First-principles data

Compound; Space group; Case; Method; Surface energy [J m-2]
Hf2Sb; I4/mmm; (118) surface; PBEsol; 1.52
SrLi8; I4/mmm, #139; (110)-oriented surface; r2SCAN; 0.36